{"formula": "Ag3 Bi1 Te3", "sg": "R3̄, rhombohedral", "xc": "HSE06 hybrid DFT", "theoretical minimum vertical gap between the valence and conduction bands [eV]": 1.39, "theoretical Eg (with SOC) [eV]": 0.68}
{"formula": "Fe1 O7 Sb3", "sg": "C222₁, orthorhombic", "case": "element: Fe", "xc": "PBEsol+U+V (U and V by linear response)", "energy gap at the PBEsol+U+V level [eV]": 0.22}
{"formula": "Au2 Ba1 S2", "sg": "I4₁/amd, tetragonal", "case": "neutral S-site vacancy, S-rich conditions", "xc": "r2SCAN meta-GGA", "energy of formation [eV]": 2.29}
{"formula": "YZrPb", "sg": "P4/nmm", "xc": "r2SCAN meta-GGA", "remark": "the magnetic order is undecided", "highest magnetic moment on any atom [Bohr magnetons]": 0.25, "magnetisation μ0M [T]": 0.00, "magnitude of the spin polarisation of the Fermi-level density of states [%]": 0.00, "energy advantage of parallel spin alignment over the best alternative arrangement [meV per magnetic atom]": -1}
{"formula": "Cu1 K2 Sb1", "sg": "Cmcm, orthorhombic", "xc": "r2SCAN+rVV10", "compression modulus [GPa]": 21}
{"formula": "ordered Mg₀.₅Cd₀.₅TiO₃", "sg": "R3, rhombohedral", "xc": "r2SCAN meta-GGA", "magnetization M [μB/atom]": 0.00}
{"formula": "Na2 Se3 Sn1", "sg": "P2₁/c, monoclinic", "xc": "r2SCAN meta-GGA", "ΔHf [eV per atom]": -0.93}
{"formula": "FeNb2O6", "sg": "Pbcn", "xc": "HSE06 hybrid DFT", "ΔHf [eV per atom]": -2.53}
{"formula": "O10 Te1 V2 Zn3", "sg": "P2₁/c, monoclinic", "xc": "HSE06 hybrid DFT", "theoretical electronic band gap [eV]": 4.27, "lab value": "O10 Te1 V2 Zn3 (phase not stated): band gap = 2.96 eV (monoclinic)"}
{"formula": "SrAl2O4", "sg": "P21", "case": "interstitial Na", "xc": "r2SCAN meta-GGA", "remark": "may include the filling of a band", "E_bind (single Na interstitial) [eV]": -1.84, "insertion voltage V_ins (one Na atom added) [V]": -1.84}
{"formula": "Ag2 Ba1 Hg2 O4", "sg": "P4/nbm, tetragonal", "case": "(100)-oriented surface", "xc": "r2SCAN meta-GGA", "E_vac − E_VBM [eV]": 5.91}
{"formula": "Sc2SbSe", "sg": "Pmmn", "xc": "r2SCAN+rVV10", "magnetization M [μB/atom]": 0.00}
{"formula": "CaMg2Pt", "sg": "Cmcm", "xc": "r2SCAN+rVV10", "modulus of rigidity [GPa]": 24, "Young's modulus of elasticity [GPa]": 63}
{"formula": "Ga1 N2 Y1", "sg": "Pmc2₁, orthorhombic", "xc": "G0W0@r2SCAN", "theoretical Eg^QP (G₀W₀) [eV]": 2.31}
{"formula": "Na2PdF4", "sg": "P21/c", "xc": "HSE06 hybrid DFT", "theoretical electronic band gap [eV]": 3.63}
{"formula": "Ga1 O6 Tb3", "sg": "Cmc2₁, orthorhombic", "case": "(221)-oriented surface", "xc": "r2SCAN meta-GGA", "remark": "may be polar", "γ_surf [J m⁻²]": 1.28}